DFT results

At the DFT (PBEsol) level, La$_2$Au (#225) (remark: doubtful) shows a ⟨v$_F$⟩ of 2.941 10⁵ m/s. At the r2SCAN meta-GGA level, Ni$_2$CuGa (#123) (remark: doubtful) shows a ⟨v$_F$⟩ of 3.854 10⁵ m/s.